Calculated properties

| Crystal | Method | Al–Cl distance in the transition state, breaking bond [Å] | Transition-state imaginary-mode wavenumber with immobile slab atoms, sign dropped [cm⁻¹] | net atomic Bader charges summed over the adsorbate in the transition state [e] | Change in forward activation energy on including zero-point energy [eV] |
|---|---|---|---|---|---|
| Al(CH$_3$CH(CH$_2$)CH$_3$)Cl$_2$* → Al(CH$_3$CH(CH$_2$)CH$_3$)Cl* + Cl* on the Al/Ni-terminated NiAl(110) surface | rev-vdW-DF2 | 2.69 | 27 | -0.35 | 0.00 |